Simulation summary

PtSnSeS<sub>2</sub> in #12 / HSE06 / theoretical direct band gap: 1.962 eV
Y<sub>3</sub>Au<sub>3</sub>Ag<sub>3</sub>Al<sub>2</sub>Ga in #44, [001] axis strained by +3.6%, remaining dimensions unchanged / PBEsol / density of electronic states g(E) within roughly 0.4 eV on either side of the Fermi level: 0.387 states/eV per atom / E(ε) − E(0): 8.826 meV atom⁻¹ / uniaxial stress σ (positive in tension): 3.914 GPa